compound, space group, theory, remark, result
orthorhombic Ba3AlS4Cl, "Pnma, No. 62", G0W0 with the Bethe-Salpeter equation (from r2SCAN), -, lowest zero-momentum exciton energy E_X (G0W0/BSE) 4.73 eV; calculated E_b of the optical-gap exciton 0.44 eV
ZnAl2Se2S2, Imma, G0W0 with the Wannier-Mott model (from r2SCAN), with the binding by the Wannier-Mott model, lowest zero-momentum exciton energy E_X (G0W0/BSE) 3.13 eV
MgB2O4, C2/c, G0W0 with the Bethe-Salpeter equation (from r2SCAN), -, lowest zero-momentum exciton energy E_X (G0W0/BSE) 9.85 eV; calculated E_b of the optical-gap exciton 0.83 eV
triclinic Rb2Sb2Te5, "P-1, No. 2", G0W0 with the Wannier-Mott model (from r2SCAN), with the binding by the Wannier-Mott model, lowest zero-momentum exciton energy E_X (G0W0/BSE) 1.07 eV
spinel ZnIn2O4, "Fd-3m, No. 227", G0W0 with the Wannier-Mott model (from r2SCAN), -, lowest zero-momentum exciton energy E_X (G0W0/BSE) 3.19 eV
wurtzite-derived Zn3WN4, -, G0W0 with the Bethe-Salpeter equation (from r2SCAN), -, lowest zero-momentum exciton energy E_X (G0W0/BSE) 3.75 eV; lowest singlet exciton binding energy based on G0W0 quasiparticle energies 0.263 eV
monoclinic ordered Hf0.5Zr0.5O2, "P21, No. 4", G0W0 with the Bethe-Salpeter equation (from r2SCAN), -, lowest zero-momentum exciton energy E_X (G0W0/BSE) 5.67 eV; calculated E_b of the optical-gap exciton 0.65 eV
InTeS, P21/c, G0W0 with the Wannier-Mott model (from r2SCAN), with the binding by the Wannier-Mott model, lowest zero-momentum exciton energy E_X (G0W0/BSE) 1.71 eV
rhombohedral Li2ZrTeO6, "R3, No. 146", G0W0 with the Bethe-Salpeter equation (from r2SCAN), -, lowest zero-momentum exciton energy E_X (G0W0/BSE) 5.15 eV; calculated E_b of the optical-gap exciton 0.92 eV
triclinic BaAl2SiS6, "P1, No. 1", G0W0 with the Bethe-Salpeter equation (from r2SCAN), -, lowest zero-momentum exciton energy E_X (G0W0/BSE) 4.47 eV; calculated E_b of the optical-gap exciton 0.31 eV
La2O2Te, I4/mmm, G0W0 with the Bethe-Salpeter equation (from r2SCAN), -, lowest zero-momentum exciton energy E_X (G0W0/BSE) 3.68 eV; calculated E_b of the optical-gap exciton 0.24 eV
tetragonal Hf3SiO8, "I-42m, No. 121", G0W0 with the Bethe-Salpeter equation (from r2SCAN), -, lowest zero-momentum exciton energy E_X (G0W0/BSE) 6.22 eV; calculated E_b of the optical-gap exciton 0.94 eV
orthorhombic K2ZnTe2, "Ibam, No. 72", G0W0 with the Bethe-Salpeter equation (from r2SCAN), -, lowest zero-momentum exciton energy E_X (G0W0/BSE) 3.12 eV; calculated E_b of the optical-gap exciton 0.62 eV
monoclinic Hg2Mo2O7, "P2/c, No. 13", G0W0 with the Bethe-Salpeter equation (from r2SCAN), -, lowest zero-momentum exciton energy E_X (G0W0/BSE) 3.47 eV; calculated E_b of the optical-gap exciton 0.40 eV
Ba3Al2N4, Pnna, G0W0 with the Bethe-Salpeter equation (from r2SCAN), -, lowest zero-momentum exciton energy E_X (G0W0/BSE) 2.66 eV; calculated E_b of the optical-gap exciton 0.23 eV
Ruddlesden-Popper Sr2TiO4, -, G0W0 with the Bethe-Salpeter equation (from r2SCAN), -, lowest zero-momentum exciton energy E_X (G0W0/BSE) 3.87 eV; calculated E_b of the optical-gap exciton 0.43 eV
LiBC4N4, P-43m, G0W0 with the Bethe-Salpeter equation (from r2SCAN), -, lowest zero-momentum exciton energy E_X (G0W0/BSE) 7.06 eV; calculated E_b of the optical-gap exciton 3.94 eV
tetragonal LiInO2, -, G0W0 with the Bethe-Salpeter equation (from r2SCAN), -, lowest zero-momentum exciton energy E_X (G0W0/BSE) 4.32 eV; calculated E_b of the optical-gap exciton 0.25 eV
hafnon (HfSiO4), -, G0W0 with the Bethe-Salpeter equation (from r2SCAN), -, lowest zero-momentum exciton energy E_X (G0W0/BSE) 7.40 eV; calculated E_b of the optical-gap exciton 1.20 eV